Relaxed structures from a DFT study of interstitial C at the threading edge (a-type) dislocation in AlN (P63mc)

They can include metastable forms and reference structures, such as a clean host or a free molecule. Learned potentials proposed many of the starting structures, and made any amorphous part.

The defect in the dipole's cell (Al340CN340), relaxed in r2SCAN with forces of up to 0.15 eV/Å left:
681
Lattice="26.4386 0 -0.0002 1.6211 26.9622 -0.0001 0 0 9.9566" pbc="T T T"
Al 18.034 19.352 0.001
Al 24.302 21.864 0.003
Al 16.885 22.126 0.004
Al 18.763 24.634 0.002
Al 20.841 18.973 0.084
Al 20.021 21.884 0.139
C 21.9 20.861 0.207
N 6.221 8.735 1.85
N 8.993 9.05 1.815
N 22.218 16.209 1.825
N 25.099 16.394 1.842
N 23.573 18.994 1.806
N 26.379 19.313 1.845
N 22.177 0.138 1.895
N 18.908 0.183 1.903
N 25.484 0.249 1.89
N 2.37 0.418 1.889
N 15.578 0.375 1.901
N 5.688 0.589 1.893
N 12.264 0.565 1.9
N 8.977 0.661 1.897
N 20.563 2.812 1.892
N 23.796 2.819 1.89
N 0.633 2.925 1.889
N 17.318 2.896 1.897
N 3.95 3.094 1.891
N 14.013 3.077 1.898
N 7.31 3.299 1.896
N 10.66 3.294 1.899
N 19.007 5.513 1.89
N 22.184 5.471 1.886
N 25.371 5.51 1.886
N 2.159 5.634 1.89
N 15.802 5.634 1.896
N 5.455 5.85 1.899
N 12.517 5.854 1.904
N 8.987 6.24 1.928
N 20.663 8.182 1.879
N 23.726 8.174 1.877
N 17.623 8.283 1.881
N 26.78 8.262 1.875
N 3.343 8.447 1.872
N 14.637 8.466 1.879
N 11.766 8.745 1.853
N 22.201 10.876 1.868
N 25.187 10.925 1.865
N 19.222 10.956 1.873
N 1.696 11.104 1.867
N 16.286 11.145 1.878
N 4.6 11.354 1.863
N 13.384 11.374 1.87
N 7.495 11.606 1.851
N 10.489 11.612 1.853
N 20.731 13.611 1.862
N 23.685 13.578 1.852
N 17.823 13.827 1.878
N 26.605 13.761 1.86
N 3.072 14.006 1.865
N 14.911 14.04 1.876
N 5.998 14.22 1.863
N 11.985 14.234 1.869
N 8.991 14.298 1.864
N 19.344 16.495 1.88
N 1.547 16.665 1.86
N 16.435 16.714 1.882
N 4.487 16.863 1.865
N 13.491 16.888 1.878
N 7.481 16.969 1.869
N 10.497 16.977 1.873
N 20.941 19.085 1.906
N 18.04 19.37 1.887
N 2.892 19.499 1.864
N 15.069 19.537 1.888
N 5.919 19.619 1.872
N 12.041 19.64 1.882
N 8.981 19.668 1.877
N 24.197 21.808 1.888
N 27.432 22.041 1.877
N 16.855 22.121 1.905
N 4.201 22.206 1.879
N 7.383 22.304 1.883
N 10.548 22.324 1.887
N 13.703 22.263 1.894
N 22.149 24.389 1.911
N 25.533 24.531 1.888
N 2.427 24.717 1.885
N 18.743 24.655 1.908
N 15.448 24.825 1.903
N 5.714 24.876 1.887
N 12.196 24.947 1.896
N 8.964 24.964 1.891
N 19.947 21.979 1.961
Al 22.593 20.598 2.245
Al 25.061 18.169 2.44
Al 18.929 1.995 2.474
Al 22.177 1.951 2.47
Al 25.453 2.046 2.469
Al 2.323 2.209 2.47
Al 15.629 2.169 2.476
Al 5.659 2.391 2.471
Al 12.304 2.369 2.475
Al 8.983 2.474 2.473
Al 20.586 4.612 2.473
Al 23.783 4.618 2.471
Al 0.571 4.717 2.472
Al 17.38 4.696 2.476
Al 3.845 4.88 2.474
Al 14.119 4.868 2.479
Al 7.207 5.088 2.495
Al 10.767 5.085 2.497
Al 19.11 7.309 2.477
Al 22.192 7.267 2.474
Al 25.281 7.305 2.473
Al 1.913 7.424 2.475
Al 16.059 7.429 2.481
Al 4.913 7.614 2.478
Al 13.071 7.62 2.482
Al 7.74 7.919 2.485
Al 10.25 7.924 2.488
Al 20.689 9.973 2.474
Al 23.708 9.963 2.471
Al 17.697 10.079 2.478
Al 26.714 10.054 2.47
Al 3.231 10.243 2.47
Al 14.755 10.267 2.476
Al 6.132 10.509 2.467
Al 11.857 10.52 2.471
Al 8.994 10.748 2.467
Al 19.222 12.74 2.475
Al 22.201 12.653 2.468
Al 25.191 12.704 2.464
Al 1.69 12.897 2.465
Al 16.301 12.944 2.477
Al 4.599 13.141 2.467
Al 13.39 13.163 2.474
Al 7.513 13.356 2.471
Al 10.474 13.362 2.474
Al 23.7 15.336 2.457
Al 20.716 15.376 2.47
Al 26.616 15.545 2.459
Al 17.824 15.622 2.482
Al 3.076 15.798 2.464
Al 14.912 15.834 2.478
Al 6.01 15.994 2.469
Al 11.972 16.008 2.477
Al 8.991 16.067 2.473
Al 22.228 17.925 2.462
Al 19.41 18.296 2.503
Al 1.475 18.459 2.458
Al 16.506 18.51 2.484
Al 4.439 18.648 2.465
Al 7.462 18.75 2.47
Al 13.528 18.673 2.48
Al 10.505 18.757 2.475
Al 18.397 21.147 2.483
Al 25.895 21.056 2.457
Al 2.651 21.273 2.457
Al 15.242 21.322 2.478
Al 5.82 21.401 2.464
Al 12.109 21.426 2.475
Al 8.971 21.453 2.47
Al 23.894 23.599 2.453
Al 20.355 23.674 2.474
Al 27.254 23.822 2.456
Al 17.051 23.906 2.474
Al 4.11 23.99 2.462
Al 7.358 24.093 2.467
Al 10.574 24.115 2.472
Al 13.792 24.052 2.475
Al 22.155 26.235 2.468
Al 25.475 26.33 2.467
Al 18.819 26.435 2.474
Al 2.366 26.504 2.466
Al 15.505 26.621 2.475
Al 5.683 26.669 2.467
Al 12.222 26.747 2.473
Al 8.965 26.763 2.47
N 7.709 7.83 4.337
N 10.282 7.832 4.34
N 6.137 10.481 4.348
N 8.995 10.718 4.324
N 25.204 12.684 4.349
N 7.522 13.336 4.346
N 10.468 13.341 4.349
N 20.703 15.345 4.348
N 23.711 15.307 4.333
N 26.63 15.523 4.343
N 22.222 17.861 4.311
N 25.064 18.134 4.307
N 1.47 18.441 4.348
N 22.614 20.581 4.307
N 18.926 2.018 4.386
N 22.179 1.971 4.382
N 25.454 2.069 4.379
N 2.324 2.237 4.379
N 15.627 2.196 4.388
N 5.663 2.418 4.385
N 12.299 2.395 4.391
N 8.983 2.497 4.388
N 20.588 4.624 4.378
N 23.784 4.632 4.375
N 0.568 4.734 4.375
N 17.383 4.71 4.381
N 3.841 4.902 4.38
N 14.123 4.887 4.386
N 7.223 5.121 4.389
N 10.75 5.117 4.392
N 19.115 7.307 4.369
N 22.192 7.267 4.367
N 25.277 7.305 4.365
N 1.899 7.417 4.362
N 16.073 7.418 4.369
N 4.882 7.59 4.357
N 13.104 7.594 4.362
N 20.687 9.962 4.362
N 23.71 9.954 4.359
N 26.72 10.04 4.357
N 17.692 10.063 4.365
N 3.237 10.224 4.357
N 14.752 10.247 4.366
N 11.854 10.491 4.352
N 22.199 12.637 4.353
N 19.208 12.72 4.36
N 1.706 12.876 4.353
N 16.292 12.926 4.367
N 4.614 13.12 4.354
N 13.379 13.141 4.362
N 17.827 15.613 4.371
N 3.088 15.779 4.353
N 14.908 15.816 4.369
N 6.019 15.979 4.354
N 11.967 15.993 4.362
N 8.992 16.055 4.357
N 19.452 18.297 4.384
N 16.525 18.498 4.379
N 4.437 18.639 4.358
N 7.463 18.745 4.363
N 13.535 18.663 4.374
N 10.506 18.752 4.368
N 18.405 21.141 4.403
N 25.85 21.053 4.379
N 2.631 21.278 4.371
N 15.256 21.323 4.39
N 5.813 21.409 4.371
N 12.114 21.43 4.38
N 8.97 21.459 4.374
N 23.866 23.623 4.377
N 20.381 23.743 4.397
N 27.242 23.843 4.372
N 17.054 23.929 4.398
N 4.106 24.01 4.375
N 7.358 24.11 4.377
N 10.576 24.129 4.381
N 13.794 24.067 4.388
N 22.153 26.266 4.392
N 25.472 26.35 4.383
N 2.366 26.532 4.378
N 18.819 26.469 4.392
N 15.502 26.647 4.391
N 5.685 26.695 4.38
N 8.967 26.785 4.383
N 12.221 26.768 4.387
Al 7.31 3.325 4.95
Al 5.443 5.859 4.935
Al 12.531 5.861 4.938
Al 8.99 6.295 4.857
Al 6.225 8.7 4.95
Al 8.994 8.991 4.937
Al 25.102 16.371 4.941
Al 1.556 16.644 4.949
Al 23.547 18.966 4.887
Al 21.036 19.1 4.949
Al 26.35 19.285 4.947
Al 24.05 21.793 4.892
Al 27.399 22.052 4.948
Al 18.903 0.212 4.963
Al 22.177 0.164 4.957
Al 25.484 0.273 4.955
Al 2.371 0.446 4.956
Al 15.576 0.402 4.968
Al 5.69 0.613 4.957
Al 12.263 0.587 4.963
Al 8.977 0.68 4.959
Al 20.563 2.83 4.96
Al 23.798 2.84 4.957
Al 0.632 2.949 4.955
Al 17.316 2.918 4.961
Al 3.949 3.12 4.954
Al 14.013 3.101 4.96
Al 10.66 3.318 4.952
Al 19.011 5.521 4.959
Al 22.185 5.48 4.958
Al 25.368 5.521 4.955
Al 2.149 5.646 4.951
Al 15.812 5.643 4.955
Al 20.664 8.178 4.961
Al 23.726 8.171 4.959
Al 17.625 8.274 4.963
Al 26.778 8.256 4.958
Al 3.338 8.433 4.958
Al 14.644 8.45 4.963
Al 11.763 8.708 4.953
Al 19.214 10.941 4.964
Al 22.2 10.864 4.961
Al 25.195 10.911 4.958
Al 1.707 11.086 4.956
Al 16.278 11.127 4.964
Al 4.614 11.331 4.955
Al 13.372 11.351 4.962
Al 7.508 11.577 4.955
Al 10.479 11.582 4.958
Al 20.722 13.589 4.963
Al 23.693 13.557 4.956
Al 26.62 13.74 4.951
Al 17.814 13.811 4.965
Al 3.089 13.984 4.954
Al 14.898 14.02 4.966
Al 6.013 14.2 4.957
Al 11.972 14.214 4.963
Al 8.993 14.282 4.959
Al 22.218 16.175 4.961
Al 19.359 16.483 4.968
Al 16.433 16.699 4.973
Al 4.495 16.848 4.957
Al 13.487 16.871 4.97
Al 7.485 16.959 4.96
Al 10.496 16.966 4.964
Al 18.074 19.361 4.997
Al 2.878 19.488 4.956
Al 15.086 19.527 4.978
Al 5.915 19.615 4.96
Al 12.047 19.635 4.97
Al 8.982 19.666 4.964
Al 16.871 22.137 4.99
Al 19.918 22.065 5.042
Al 4.19 22.217 4.956
Al 7.381 22.314 4.96
Al 10.551 22.332 4.965
Al 13.713 22.269 4.973
Al 22.143 24.437 4.964
Al 25.517 24.54 4.951
Al 2.421 24.739 4.954
Al 18.741 24.687 4.985
Al 15.45 24.846 4.971
Al 5.714 24.897 4.957
Al 8.965 24.981 4.961
Al 12.198 24.963 4.965
N 6.221 8.735 6.828
N 11.767 8.745 6.832
N 8.994 9.05 6.794
N 22.201 10.876 6.847
N 25.187 10.924 6.844
N 1.696 11.103 6.846
N 4.6 11.354 6.842
N 13.384 11.375 6.848
N 7.496 11.606 6.83
N 10.49 11.612 6.832
N 20.732 13.613 6.842
N 23.685 13.578 6.833
N 26.606 13.759 6.837
N 3.072 14.006 6.843
N 5.998 14.221 6.841
N 11.986 14.235 6.847
N 8.992 14.298 6.842
N 22.219 16.211 6.822
N 25.102 16.388 6.819
N 1.548 16.665 6.838
N 4.487 16.864 6.843
N 7.482 16.97 6.847
N 23.593 18.982 6.765
N 21.014 19.211 6.829
N 26.38 19.307 6.827
N 2.892 19.499 6.842
N 5.92 19.619 6.85
N 24.068 21.784 6.82
N 20.067 21.939 6.838
N 27.411 22.04 6.849
N 22.175 0.137 6.874
N 18.907 0.181 6.881
N 25.481 0.243 6.868
N 2.369 0.416 6.867
N 15.583 0.368 6.882
N 5.688 0.589 6.871
N 12.265 0.563 6.878
N 8.977 0.66 6.876
N 20.563 2.811 6.871
N 23.796 2.818 6.869
N 0.632 2.923 6.868
N 17.318 2.895 6.875
N 3.949 3.093 6.87
N 14.014 3.075 6.877
N 7.31 3.299 6.875
N 10.66 3.293 6.878
N 19.007 5.513 6.869
N 22.184 5.471 6.865
N 25.37 5.51 6.865
N 2.159 5.633 6.869
N 15.802 5.634 6.875
N 5.455 5.85 6.877
N 12.517 5.854 6.882
N 8.987 6.24 6.906
N 20.663 8.183 6.858
N 23.726 8.174 6.855
N 17.623 8.284 6.86
N 26.78 8.261 6.854
N 3.343 8.447 6.851
N 14.638 8.467 6.857
N 19.222 10.957 6.852
N 16.288 11.148 6.855
N 17.829 13.837 6.855
N 14.913 14.043 6.855
N 19.368 16.521 6.852
N 16.442 16.72 6.86
N 13.495 16.888 6.856
N 10.499 16.977 6.851
N 18.064 19.382 6.87
N 15.082 19.538 6.865
N 12.047 19.64 6.86
N 8.983 19.668 6.855
N 16.888 22.12 6.885
N 4.196 22.205 6.856
N 7.383 22.303 6.861
N 10.551 22.323 6.866
N 13.714 22.261 6.873
N 22.148 24.395 6.89
N 25.519 24.51 6.868
N 18.757 24.634 6.895
N 2.423 24.713 6.863
N 15.452 24.822 6.88
N 5.713 24.875 6.865
N 12.198 24.946 6.874
N 8.964 24.963 6.869
Al 22.621 20.521 7.227
Al 22.177 1.949 7.449
Al 25.452 2.043 7.446
Al 2.323 2.208 7.448
Al 5.659 2.39 7.449
Al 23.783 4.617 7.45
Al 0.57 4.716 7.45
Al 23.708 9.963 7.449
Al 26.714 10.054 7.449
Al 3.232 10.243 7.448
Al 6.132 10.509 7.446
Al 11.857 10.52 7.449
Al 8.994 10.748 7.446
Al 22.201 12.653 7.446
Al 25.192 12.703 7.443
Al 1.691 12.896 7.443
Al 4.599 13.141 7.445
Al 7.513 13.356 7.449
Al 23.705 15.336 7.437
Al 20.715 15.378 7.449
Al 26.619 15.542 7.433
Al 3.077 15.798 7.441
Al 6.011 15.994 7.448
Al 22.224 17.941 7.406
Al 25.066 18.158 7.408
Al 19.471 18.338 7.435
Al 1.478 18.458 7.435
Al 4.439 18.648 7.443
Al 7.464 18.75 7.448
Al 25.87 21.051 7.39
Al 2.643 21.272 7.429
Al 5.818 21.402 7.441
Al 8.972 21.453 7.448
Al 23.874 23.586 7.424
Al 27.249 23.819 7.433
Al 4.108 23.989 7.44
Al 7.358 24.092 7.445
Al 25.471 26.321 7.438
Al 2.365 26.502 7.442
Al 5.682 26.668 7.445
Al 8.965 26.762 7.448
Al 18.928 1.993 7.452
Al 15.632 2.165 7.456
Al 12.305 2.368 7.454
Al 8.983 2.474 7.451
Al 20.586 4.611 7.452
Al 17.379 4.695 7.454
Al 3.845 4.879 7.453
Al 14.12 4.867 7.457
Al 7.207 5.088 7.473
Al 10.768 5.084 7.476
Al 19.11 7.309 7.455
Al 22.192 7.266 7.452
Al 25.281 7.305 7.452
Al 1.913 7.423 7.454
Al 16.059 7.429 7.459
Al 4.913 7.614 7.456
Al 13.072 7.62 7.46
Al 7.74 7.919 7.463
Al 10.251 7.924 7.466
Al 20.689 9.973 7.453
Al 17.698 10.08 7.456
Al 14.756 10.268 7.454
Al 19.223 12.742 7.453
Al 16.306 12.949 7.453
Al 13.392 13.164 7.452
Al 10.475 13.362 7.452
Al 17.838 15.638 7.452
Al 14.918 15.837 7.456
Al 11.975 16.009 7.455
Al 8.992 16.067 7.451
Al 16.524 18.514 7.463
Al 13.536 18.674 7.457
Al 10.508 18.758 7.452
Al 18.455 21.151 7.455
Al 15.259 21.321 7.459
Al 12.114 21.425 7.453
Al 20.389 23.643 7.466
Al 17.053 23.905 7.461
Al 10.575 24.114 7.45
Al 13.794 24.051 7.455
Al 22.154 26.235 7.45
Al 18.827 26.423 7.46
Al 15.506 26.618 7.455
Al 12.223 26.746 7.452
N 22.852 20.722 9.216
N 19.115 7.306 9.348
N 22.192 7.267 9.346
N 25.277 7.306 9.343
N 1.899 7.418 9.341
N 16.074 7.417 9.347
N 4.882 7.59 9.335
N 13.104 7.592 9.34
N 7.708 7.83 9.316
N 10.281 7.831 9.318
N 20.687 9.963 9.341
N 23.709 9.956 9.337
N 26.718 10.043 9.336
N 17.692 10.062 9.344
N 3.237 10.224 9.336
N 14.75 10.243 9.343
N 6.136 10.481 9.326
N 11.853 10.489 9.33
N 8.995 10.718 9.302
N 22.199 12.643 9.331
N 19.209 12.721 9.339
N 25.199 12.693 9.328
N 1.705 12.876 9.331
N 16.285 12.918 9.343
N 4.614 13.119 9.332
N 13.376 13.139 9.34
N 7.521 13.335 9.324
N 10.467 13.341 9.327
N 23.7 15.332 9.312
N 20.698 15.357 9.327
N 26.631 15.523 9.32
N 17.801 15.588 9.341
N 3.089 15.777 9.331
N 14.898 15.812 9.347
N 6.02 15.978 9.332
N 11.963 15.992 9.34
N 8.991 16.054 9.335
N 22.177 17.953 9.28
N 25.062 18.138 9.286
N 19.362 18.227 9.322
N 1.475 18.438 9.326
N 4.44 18.637 9.336
N 7.463 18.745 9.341
N 10.503 18.752 9.346
N 25.925 21.065 9.325
N 2.651 21.278 9.343
N 5.819 21.409 9.348
N 18.926 2.01 9.365
N 22.177 1.969 9.36
N 25.456 2.073 9.356
N 2.325 2.239 9.357
N 15.631 2.187 9.366
N 5.663 2.419 9.363
N 12.301 2.393 9.369
N 8.984 2.497 9.367
N 20.587 4.622 9.356
N 23.783 4.632 9.353
N 0.568 4.736 9.353
N 17.383 4.707 9.36
N 3.841 4.903 9.358
N 14.125 4.884 9.364
N 7.223 5.121 9.367
N 10.752 5.116 9.37
N 16.493 18.49 9.354
N 13.524 18.663 9.351
N 18.404 21.127 9.374
N 15.254 21.322 9.367
N 12.113 21.43 9.358
N 8.972 21.459 9.352
N 20.406 23.647 9.392
N 23.91 23.62 9.359
N 27.256 23.848 9.352
N 17.054 23.921 9.378
N 4.11 24.012 9.353
N 7.359 24.111 9.355
N 10.576 24.13 9.359
N 13.794 24.067 9.366
N 22.154 26.247 9.373
N 18.83 26.438 9.373
N 25.478 26.362 9.354
N 2.369 26.537 9.355
N 15.504 26.643 9.37
N 5.686 26.697 9.358
N 8.967 26.785 9.361
N 12.222 26.768 9.365
Al 8.99 6.295 9.835
Al 18.903 0.2 9.943
Al 22.177 0.161 9.935
Al 25.488 0.281 9.933
Al 2.373 0.449 9.935
Al 15.583 0.388 9.945
Al 5.691 0.614 9.935
Al 12.264 0.585 9.941
Al 8.978 0.68 9.937
Al 20.562 2.827 9.938
Al 23.797 2.839 9.935
Al 17.317 2.914 9.939
Al 0.633 2.951 9.933
Al 3.949 3.121 9.932
Al 14.016 3.096 9.938
Al 7.311 3.325 9.928
Al 10.66 3.317 9.93
Al 19.011 5.52 9.937
Al 22.184 5.48 9.936
Al 25.367 5.522 9.933
Al 2.149 5.647 9.929
Al 15.812 5.641 9.933
Al 5.443 5.859 9.913
Al 12.532 5.859 9.916
Al 20.664 8.179 9.939
Al 23.726 8.173 9.937
Al 17.626 8.273 9.941
Al 26.778 8.258 9.936
Al 3.338 8.433 9.936
Al 14.644 8.448 9.941
Al 6.225 8.7 9.928
Al 11.763 8.707 9.931
Al 8.994 8.991 9.915
Al 19.215 10.941 9.942
Al 22.2 10.867 9.939
Al 25.193 10.915 9.936
Al 1.707 11.086 9.935
Al 16.275 11.122 9.942
Al 4.614 11.331 9.934
Al 13.372 11.35 9.94
Al 7.508 11.577 9.934
Al 10.479 11.582 9.936
Al 20.722 13.594 9.942
Al 23.688 13.571 9.934
Al 26.62 13.74 9.931
Al 17.804 13.797 9.943
Al 3.09 13.983 9.932
Al 14.894 14.017 9.943
Al 6.013 14.2 9.935
Al 11.971 14.213 9.941
Al 8.992 14.281 9.937
Al 22.205 16.214 9.925
Al 19.318 16.445 9.947
Al 25.11 16.366 9.924
Al 1.559 16.642 9.929
Al 16.421 16.692 9.949
Al 4.496 16.847 9.935
Al 13.481 16.871 9.947
Al 7.484 16.958 9.938
Al 10.493 16.966 9.942
Al 23.565 18.909 9.939
Al 26.365 19.291 9.922
Al 2.885 19.487 9.934
Al 5.917 19.615 9.938
Al 12.042 19.636 9.947
Al 8.981 19.666 9.942
Al 27.445 22.059 9.928
Al 4.201 22.219 9.934
Al 7.384 22.314 9.938
Al 10.551 22.332 9.943
Al 13.714 22.269 9.949
Al 22.147 24.408 9.948
Al 25.541 24.569 9.93
Al 2.43 24.746 9.934
Al 5.716 24.899 9.936
Al 8.966 24.981 9.939
Al 12.198 24.963 9.943
Al 15.07 19.528 9.955
Al 15.453 24.841 9.95
